DFT results

According to VASP (PBEsol), B-doped diamond (C) with a dopant concentration of 10^19.4 cm⁻³, annealed at 600 °C after growth at 1700 °C and a hydrogen pressure of 10^−1 bar (remark: hydrogen from H2 or its compound with the anion, whichever gives it the lower chemical potential; an upper limit) has a common logarithm of the compensating charge per cubic centimetre of 12. According to our DFT code (r2SCAN), hexagonal 4H-SiC with Al at a doping level of 10^18.34 cm⁻³ (growth conditions: 1500 °C, anion share 1) (remark: an upper limit) has a common logarithm of the compensating charge per cubic centimetre of 12. At the HSE (25% exact exchange in Si, 33% in Ge) defect energies with mass action level, Ge:Ga ([Ga] = 10^20.4 cm⁻³) grown at 400 °C (remark: an upper limit) shows a common logarithm of the compensating charge per cubic centimetre of 12. At the DFT code (r2SCAN) level, magnesium-doped AlSb with a dopant concentration of 10^17.52 cm⁻³, annealed at 450 °C after growth at 680 °C, an anion share of 0.3 and a hydrogen partial pressure of 10^−1 bar (remark: an upper limit) shows a common logarithm of the compensating charge per cubic centimetre of 12. According to HSE (33% exact exchange) defect energies in mass action, 10^15 cm⁻³ Zn-doped CuI from growth at 200 °C and anion share 0.85 (remark: an upper limit) has a common logarithm of the compensating charge per cubic centimetre of 12. According to our DFT code (r2SCAN), ZnTe, doped with 10^17.3 cm⁻³ As, grown at 800 °C with anion share 0.5 (remark: an upper limit) has a common logarithm of the compensating charge per cubic centimetre of 12. According to our DFT code (r2SCAN), SnSe, doped with 10^18.64 cm⁻³ Na, grown at 283 °C with anion share 1 (remark: an upper limit) has a common logarithm of the compensating charge per cubic centimetre of 12. According to VASP (PBEsol with hybrid band edges), SnS, doped with 10^18.8 cm⁻³ Na, grown at 400 °C with anion share 0.9 (remark: an upper limit) has a common logarithm of the compensating charge per cubic centimetre of 12. At the DFT code (r2SCAN) level, Zn-doped CuGaO2 (10^19.6 cm⁻³) grown at 600 °C with an anion share of 0.6 and a Cu share of 1 (remark: an upper limit) shows a common logarithm of the compensating charge per cubic centimetre of 12. According to VASP (PBEsol), SnO (Na doping 10^19.56/cm³, Pb doping 10^19.4/cm³, growth temp. 300°C, anion share 1) (remark: an upper limit) has a common logarithm of the compensating charge per cubic centimetre of 12. According to VASP (PBEsol with hybrid band edges), Ge, doped with 10^18.65 cm⁻³ Al, grown at 900 °C with 10^−1.5 bar of hydrogen, annealed at 725 °C (remark: an upper limit) has a common logarithm of the compensating charge per cubic centimetre of 12. At the HSE with exchange set by host (25% Si, 33% Ge) level, silicon containing 10^16.1 In atoms/cm³ and 10^20 Sn atoms/cm³ as grown in a 10^0 bar hydrogen ambient at 610 °C (remark: an upper limit) shows a common logarithm of the compensating charge per cubic centimetre of 12. According to VASP (PBEsol with hybrid band edges), 10^17.6 cm⁻³ Nb-doped WSe2 from growth at 650 °C and anion share 0.3 (remark: an upper limit) has a common logarithm of the compensating charge per cubic centimetre of 12. At the VASP (PBEsol with hybrid band edges) level, GaAs, doped with 10^16.4 cm⁻³ Zn, grown at 600 °C with anion share 0.38 and 10^−1 bar of hydrogen, annealed at 400 °C (remark: an upper limit) shows a common logarithm of the compensating charge per cubic centimetre of 12. At the VASP (PBEsol) level, 10^20.7 cm⁻³ Nb-doped MoS2 from growth at 800 °C and anion share 0.7 (remark: an upper limit) shows a common logarithm of the compensating charge per cubic centimetre of 12. At the DFT code (r2SCAN) level, 10^20.7 cm⁻³ Nb-doped WS2 from growth at 600 °C and anion share 0 (remark: an upper limit) shows a common logarithm of the compensating charge per cubic centimetre of 12. At the DFT code (r2SCAN) level, 10^16.8 cm⁻³ Zn-doped GaAs from growth at 620 °C and anion share 0.5 (remark: an upper limit) shows a common logarithm of the compensating charge per cubic centimetre of 12. According to VASP (PBEsol), beryllium-doped BAs with a dopant concentration of 10^18.5 cm⁻³, annealed at 575 °C after growth at 900 °C, an anion share of 0 and a hydrogen partial pressure of 10^−3 bar (remark: an upper limit) has a common logarithm of the compensating charge per cubic centimetre of 12. According to VASP (PBEsol), 10^17 cm⁻³ Na-doped Cu2O from growth at 450 °C and anion share 0.5 (remark: an upper limit) has a common logarithm of the compensating charge per cubic centimetre of 12. At the VASP (PBEsol with hybrid band edges) level, WSe2 grown at 900 °C with anion share 0.8, incorporating 20% WS2 and 10^20 tantalum atoms per cm³ (remark: an upper limit) shows a common logarithm of the compensating charge per cubic centimetre of 12. According to HSE (33% exact exchange) defect energies in mass action, 10^16.5 cm⁻³ P-doped CdTe from growth at 700 °C and anion share 0.6 (remark: an upper limit) has a common logarithm of the compensating charge per cubic centimetre of 12. At the HSE (25% exact exchange, 33% in cubic BN) defect energies in mass action level, 10^19.51 cm⁻³ Be-doped BAs from growth at 800 °C and anion share 1 (remark: an upper limit) shows a common logarithm of the compensating charge per cubic centimetre of 12. According to HSE (25% exact exchange in Si, 33% in Ge) defect energies with mass action, SiGe grown at 750 °C with 37% Ge and Ga doping of 10^19.4 cm⁻³ (remark: an upper limit) has a common logarithm of the compensating charge per cubic centimetre of 12. According to HSE06 defect energies in mass action, 10^18 cm⁻³ P-doped MoS2 from growth at 635 °C and anion share 0.65 (remark: an upper limit) has a common logarithm of the compensating charge per cubic centimetre of 12.